Computed values

N3PSr2 in Cmcm / r2SCAN / strontium electric field gradient (V_zz): 6.68 ×10²¹ V/m² / EFG asymmetry parameter η at the Sr site: 0.72 / modulus of the strontium nuclear quadrupole coupling e²Qq/h: 49.3 MHz / highest nuclear quadrupole resonance frequency of strontium: 7.86 MHz / phosphorus electric field gradient (V_zz): -6.83 ×10²¹ V/m² / EFG asymmetry parameter η at the P site: 0.42
B12BaSc in Fm-3m / r2SCAN / barium electric field gradient (V_zz): 0.00 ×10²¹ V/m² / scandium electric field gradient (V_zz): 0.00 ×10²¹ V/m² / boron electric field gradient (V_zz): -1.17 ×10²¹ V/m² / EFG asymmetry parameter η at the B site: 0.18 / modulus of the boron nuclear quadrupole coupling e²Qq/h: 1.15 MHz / highest nuclear quadrupole resonance frequency of boron: 0.577 MHz
AlHf3Pd12 in P4/mmm / r2SCAN / aluminum electric field gradient (V_zz): 0.01 ×10²¹ V/m²
CuGd2O14Po2S2 in P-1 / r2SCAN+U / gadolinium electric field gradient (V_zz): -6.96 ×10²¹ V/m² / EFG asymmetry parameter η at the Gd site: 0.66 / modulus of the gadolinium nuclear quadrupole coupling e²Qq/h: 214 MHz / highest nuclear quadrupole resonance frequency of gadolinium: 114 MHz / copper electric field gradient (V_zz): -14.7 ×10²¹ V/m² / EFG asymmetry parameter η at the Cu site: 0.06
STe2Ti2 in P2_1/m / r2SCAN / sulfur electric field gradient (V_zz): 1.38 ×10²¹ V/m² / EFG asymmetry parameter η at the S site: 0.15 / modulus of the sulfur nuclear quadrupole coupling e²Qq/h: 2.32 MHz / highest nuclear quadrupole resonance frequency of sulfur: 1.16 MHz
Au7Cu5Sr in Imm2 / r2SCAN / strontium electric field gradient (V_zz): -0.51 ×10²¹ V/m² / EFG asymmetry parameter η at the Sr site: 0.30 / modulus of the strontium nuclear quadrupole coupling e²Qq/h: 3.78 MHz / highest nuclear quadrupole resonance frequency of strontium: 0.625 MHz
CuLaP in P-6m2 / r2SCAN / lanthanum electric field gradient (V_zz): -1.20 ×10²¹ V/m² / EFG asymmetry parameter η at the La site: 0.00 / modulus of the lanthanum nuclear quadrupole coupling e²Qq/h: 5.97 MHz / highest nuclear quadrupole resonance frequency of lanthanum: 1.28 MHz / copper electric field gradient (V_zz): 5.43 ×10²¹ V/m² / EFG asymmetry parameter η at the Cu site: 0.00
Ag6In6La in Immm / r2SCAN / lanthanum electric field gradient (V_zz): -2.73 ×10²¹ V/m² / EFG asymmetry parameter η at the La site: 0.36 / modulus of the lanthanum nuclear quadrupole coupling e²Qq/h: 13.6 MHz / highest nuclear quadrupole resonance frequency of lanthanum: 2.87 MHz
Mn4NbV3 in Pmmm / r2SCAN / niobium electric field gradient (V_zz): 1.12 ×10²¹ V/m² / EFG asymmetry parameter η at the Nb site: 0.22 / modulus of the niobium nuclear quadrupole coupling e²Qq/h: 8.70 MHz / highest nuclear quadrupole resonance frequency of niobium: 1.44 MHz
Ca2O6SbY in R-3 / r2SCAN / antimony electric field gradient (V_zz): -1.65 ×10²¹ V/m² / EFG asymmetry parameter η at the Sb site: 0.00 / modulus of the antimony nuclear quadrupole coupling e²Qq/h: 21.6 MHz / highest nuclear quadrupole resonance frequency of antimony: 6.49 MHz / oxygen electric field gradient (V_zz): 6.92 ×10²¹ V/m² / EFG asymmetry parameter η at the O site: 0.29
GeIr2Ni in Fmmm / r2SCAN / nickel electric field gradient (V_zz): -1.61 ×10²¹ V/m² / EFG asymmetry parameter η at the Ni site: 0.95 / modulus of the nickel nuclear quadrupole coupling e²Qq/h: 6.32 MHz / highest nuclear quadrupole resonance frequency of nickel: 3.61 MHz / germanium electric field gradient (V_zz): 1.53 ×10²¹ V/m² / EFG asymmetry parameter η at the Ge site: 0.67
Mg2PdZn5 in I4/mmm / r2SCAN / magnesium electric field gradient (V_zz): -0.58 ×10²¹ V/m² / EFG asymmetry parameter η at the Mg site: 0.15 / modulus of the magnesium nuclear quadrupole coupling e²Qq/h: 2.80 MHz / highest nuclear quadrupole resonance frequency of magnesium: 0.837 MHz / palladium electric field gradient (V_zz): -1.07 ×10²¹ V/m² / EFG asymmetry parameter η at the Pd site: 0.00
Ga5HfRu in P4/mmm / r2SCAN / hafnium electric field gradient (V_zz): -11.6 ×10²¹ V/m² / EFG asymmetry parameter η at the Hf site: 0.00 / modulus of the hafnium nuclear quadrupole coupling e²Qq/h: 945 MHz / highest nuclear quadrupole resonance frequency of hafnium: 203 MHz / ruthenium electric field gradient (V_zz): 1.45 ×10²¹ V/m² / EFG asymmetry parameter η at the Ru site: 0.00
trigonal Bi2Ge2Te5 / r2SCAN+rVV10 / bismuth electric field gradient (V_zz): 6.71 ×10²¹ V/m² / EFG asymmetry parameter η at the Bi site: 0.00 / modulus of the bismuth nuclear quadrupole coupling e²Qq/h: 68.5 MHz / highest nuclear quadrupole resonance frequency of bismuth: 11.4 MHz / germanium electric field gradient (V_zz): -1.86 ×10²¹ V/m² / EFG asymmetry parameter η at the Ge site: 0.00
Ge4Rh6Y in P-6m2 / r2SCAN / yttrium electric field gradient (V_zz): -4.14 ×10²¹ V/m² / EFG asymmetry parameter η at the Y site: 0.00
Al4Ca2CoGe2 in I4/mmm / r2SCAN / germanium electric field gradient (V_zz): 0.44 ×10²¹ V/m² / EFG asymmetry parameter η at the Ge site: 0.00 / modulus of the germanium nuclear quadrupole coupling e²Qq/h: 2.07 MHz / highest nuclear quadrupole resonance frequency of germanium: 0.344 MHz
O6Pb4Ti in Cc / r2SCAN / titanium electric field gradient (V_zz): 3.74 ×10²¹ V/m² / EFG asymmetry parameter η at the Ti site: 0.88 / modulus of the titanium nuclear quadrupole coupling e²Qq/h: 22.4 MHz / highest nuclear quadrupole resonance frequency of titanium: 4.40 MHz
BiMnO6Ru in P4_2nm / r2SCAN+U / bismuth electric field gradient (V_zz): -14.2 ×10²¹ V/m² / EFG asymmetry parameter η at the Bi site: 0.62 / modulus of the bismuth nuclear quadrupole coupling e²Qq/h: 144 MHz / highest nuclear quadrupole resonance frequency of bismuth: 23.3 MHz / manganese electric field gradient (V_zz): -6.66 ×10²¹ V/m² / EFG asymmetry parameter η at the Mn site: 0.54
Ag3Al4AuSr2 in P-4m2 / r2SCAN / strontium electric field gradient (V_zz): 1.20 ×10²¹ V/m² / EFG asymmetry parameter η at the Sr site: 0.10 / modulus of the strontium nuclear quadrupole coupling e²Qq/h: 8.85 MHz / highest nuclear quadrupole resonance frequency of strontium: 1.47 MHz
F6GeTe2Zn3 in C2 / r2SCAN / germanium electric field gradient (V_zz): -5.88 ×10²¹ V/m² / EFG asymmetry parameter η at the Ge site: 0.20 / modulus of the germanium nuclear quadrupole coupling e²Qq/h: 27.9 MHz / highest nuclear quadrupole resonance frequency of germanium: 4.63 MHz / tellurium electric field gradient (V_zz): 7.62 ×10²¹ V/m² / EFG asymmetry parameter η at the Te site: 0.36
Li4O6PdZr in C2 / r2SCAN / zirconium electric field gradient (V_zz): 3.07 ×10²¹ V/m² / EFG asymmetry parameter η at the Zr site: 0.13 / modulus of the zirconium nuclear quadrupole coupling e²Qq/h: 13.1 MHz / highest nuclear quadrupole resonance frequency of zirconium: 3.90 MHz
CaAu4Zn2 in I4/mmm / r2SCAN / calcium electric field gradient (V_zz): 0.66 ×10²¹ V/m² / EFG asymmetry parameter η at the Ca site: 0.00 / modulus of the calcium nuclear quadrupole coupling e²Qq/h: 0.647 MHz / highest nuclear quadrupole resonance frequency of calcium: 0.139 MHz / zinc electric field gradient (V_zz): -0.18 ×10²¹ V/m² / EFG asymmetry parameter η at the Zn site: 0.00
V2NiGe in P21/m / r2SCAN / nickel electric field gradient (V_zz): 1.91 ×10²¹ V/m² / EFG asymmetry parameter η at the Ni site: 0.10 / modulus of the nickel nuclear quadrupole coupling e²Qq/h: 7.49 MHz / highest nuclear quadrupole resonance frequency of nickel: 3.75 MHz / germanium electric field gradient (V_zz): 6.05 ×10²¹ V/m² / EFG asymmetry parameter η at the Ge site: 0.28
CoNbO6Rh in P4_2nm / r2SCAN+U / cobalt electric field gradient (V_zz): -1.63 ×10²¹ V/m² / EFG asymmetry parameter η at the Co site: 0.29 / modulus of the cobalt nuclear quadrupole coupling e²Qq/h: 16.5 MHz / highest nuclear quadrupole resonance frequency of cobalt: 3.51 MHz / rhodium electric field gradient (V_zz): -9.19 ×10²¹ V/m² / EFG asymmetry parameter η at the Rh site: 0.37